First-principles data

crystal, symmetry, system, method, result, observed
Hf27N26, "Fm-3m, #225", -, r²SCAN, mean atomic volume 11.8 Å3/atom, -
CaMgAl4C4, P-3m1, -, r²SCAN, elastic shear modulus 107 GPa; elastic modulus (E) 256 GPa, -
CsPuO4, "P2_1/c, #14", temperature: 300, "Boltzmann equation in PET-OMat, on a structure that the potential relaxed and DFT didn't", "mean frequency-normalised phonon linewidth at 300 K from MLIP-based Boltzmann transport 4.23 %; relative coherence contribution to the lattice thermal conductivity at 300 K (BTE, machine-learned potential) 24.00 %; four-phonon scattering rate normalized to the total rate for heat-carrying phonons at 300 K (BTE with MLP force constants) 19.5 %; κ-weighted median phonon MFP (MLIP, BTE, 300 K) 1.9 nm", -
GeP, R-3m, -, r²SCAN, formation enthalpy -0.01 eV atom⁻¹, "GeP (C2/m): formation enthalpy = -21 kJ/mol, or -0.11 eV/atom (298.15 K)"
Co2AlGe2, "P4/nmm, #129", -, r²SCAN+rVV10, elastic shear modulus 64 GPa; elastic modulus (E) 168 GPa, -
BeAl2C2, "P-4m2, #115", carriers: electrons, "PBEsol, with HSE06's band energies", "electron mobility along the highest-mobility axis (full matrix elements) 780 cm²/(V s); ab-plane electron mobility μ_e for tetragonal, trigonal or hexagonal symmetry 500 cm²/(V s); c-axis electron mobility (tetragonal, trigonal or hexagonal) 780 cm²/(V s); electron mobility weighted by the density-of-states effective mass to the power 3/2 300 cm²/(V s); electron momentum scattering time 120 fs; magnitude of the thermoelectric power α for electron doping of 10¹⁸ cm⁻³ within that model 380 μV K⁻¹", -
MgSnO2F2, "Pca2_1, #29", -, r²SCAN, incompressibility 128 GPa, -
β-YPS (132) surface, "C2/m, #12", -, r²SCAN, E_surf 1.25 J/m2, -
ordered AuIn0.25Ga0.75O2, "P6_3/mmc, #194", -, r²SCAN, mean atomic volume 12.7 Å3/atom, -
LaPd2O3, "Pmmn, #59", -, r²SCAN, elastic shear modulus 27 GPa; elastic modulus (E) 74 GPa, -
MnGeO4, "Cmmm, #65", -, r²SCAN, fully quasi-harmonic mean linear thermal expansivity at T = 300 K computed with r2SCAN 5.2 10⁻⁶/K; fraction of the positive contribution to thermal expansion canceled by modes with negative Grüneisen parameters at 300 K (r2SCAN) 1 %, -
WCrSi4 (10-11) surface, "P6_422, #181", ISPIN = 1, r²SCAN, E_surf 2.18 J/m2, -